Calculated properties

formula & space group & system & method & remark & result \\
\hline
ordered W$_{0.5}$Mo$_{0.5}$S$_{2}$ & Pm & biaxial ε$_{∥}$ = +2.25%, (001) plane & PBE+D3(BJ) & - & lowest optical phonon at the zone centre (negative if imaginary) 142.0 cm⁻¹; mean electronic relative permittivity 12.90; long-wavelength refractive index (mean over directions) 3.591 \\
HAlS$_{2}$ & Pnma & - & HSE06@PBE & - & theoretical smallest direct gap 4.643 eV \\
Sr2TiMnO6 & P4/mmm & +3% shear strain between [110] and [001] & PBE & not the ground state & largest spin moment on one atom 2.586 μB \\
SrAl3Ga & Cmmm & - & PBE & - & volume 22.0 Å³ per atom \\
SrZrFe$_{4}$ & F-43m & non-spin-polarized & LDA & doubtful: it includes the strain energy of another functional's geometry & energy relative to the ferromagnetic start 98.07 meV per Fe atom \\
YTaO$_{4}$ (yttrium orthotantalate) & P-4m2 & - & PBEsol & - & hole mass (harmonic mean over directions) 1.363 m_e \\
ordered Sn$_{0.5}$Si$_{0.5}$O$_{2}$ & C2 & [100] axis strained uniaxially by +1% & PET-OMat-S (machine-learned potential) & - & energy relative to the unstrained cell 0.197 meV/atom; uniaxial stress, positive in tension 0.338 GPa \\
LiNiTiO$_{4}$ & C2/c & - & PBE+U & - & largest spin moment on one atom 1.200 μB \\
Sr2ZrSnO6 & P4/m & - & PBE & - & hole mass (harmonic mean over directions) 1.179 m_e \\
ordered ZrSi$_{1.5}$Ge$_{1.5}$C & Imm2 & - & PBE & - & energy of formation 0.10 eV per atom \\
Pt$_{3}$NiSi$_{4}$ & Pm & - & WC & - & density of states within about 0.2 eV of the Fermi level 0.286 states/eV per atom \\
BiSb$_{3}$S$_{2}$Te$_{4}$ & R3m & biaxial ε$_{∥}$ = -1.2%, (001) plane & PBE+D3(BJ) & - & strain normal to the (001) plane 1.306 % \\